{"compound": "HfZrCl8", "space_group": "C2", "method": "r2SCAN+rVV10", "E_f [eV per atom]": -2.13}